Task: estimate the PBEsol result for CaHgF₄ (P4/nmm) (superlattice with a 2 + 2 repeat).
Answer: CBM effective mass 0.51 mₑ

Q: What does HSE06+D3(BJ) give for Sc₃BiSe₄Cl₄ (Cm)?
A: The CBM effective mass is 0.73 mₑ.